Simulation summary

1. VBr3 [P-1]: r²SCAN+U+rVV10 V root mean square displacement (1D RMSD) at 0 K 0.046 Å, Br root mean square displacement (1D RMSD) at 0 K 0.049 Å
2. ZnPd2PtO6 [Cmmm]: r2SCAN Zn root mean square displacement (1D RMSD) at 0 K 0.047 Å, Pd root mean square displacement (1D RMSD) at 0 K 0.029 Å, Pt root mean square displacement (1D RMSD) at 0 K 0.026 Å, O root mean square displacement (1D RMSD) at 0 K 0.051 Å
3. Cs2LiInCl6 [R-3m]: r²SCAN+rVV10 Cs root mean square displacement (1D RMSD) at 0 K 0.050 Å, Li root mean square displacement (1D RMSD) at 0 K 0.108 Å, In root mean square displacement (1D RMSD) at 0 K 0.041 Å, Cl root mean square displacement (1D RMSD) at 0 K 0.064 Å
4. SnSe3 [P21/m]: r²SCAN+rVV10 Sn root mean square displacement (1D RMSD) at 0 K 0.044 Å, Se root mean square displacement (1D RMSD) at 0 K 0.051 Å
5. PdGaF6 [P-1]: r2SCAN Pd root mean square displacement (1D RMSD) at 0 K 0.033 Å, Ga root mean square displacement (1D RMSD) at 0 K 0.038 Å, F root mean square displacement (1D RMSD) at 0 K 0.062 Å
6. ordered Ba0.5Sr0.5AgAs [P-3m1]: r²SCAN+rVV10 Ba root mean square displacement (1D RMSD) at 0 K 0.039 Å, Sr root mean square displacement (1D RMSD) at 0 K 0.044 Å, Ag root mean square displacement (1D RMSD) at 0 K 0.044 Å, As root mean square displacement (1D RMSD) at 0 K 0.045 Å
7. RbZn4As2P [P4/mmm]: r2SCAN Rb root mean square displacement (1D RMSD) at 0 K 0.056 Å, Zn root mean square displacement (1D RMSD) at 0 K 0.052 Å, As root mean square displacement (1D RMSD) at 0 K 0.045 Å, P root mean square displacement (1D RMSD) at 0 K 0.058 Å
8. Ag6GeO4(SeO4) [I41/amd]: r2SCAN Ag root mean square displacement (1D RMSD) at 0 K 0.045 Å, Ge root mean square displacement (1D RMSD) at 0 K 0.038 Å, Se root mean square displacement (1D RMSD) at 0 K 0.038 Å, O root mean square displacement (1D RMSD) at 0 K 0.064 Å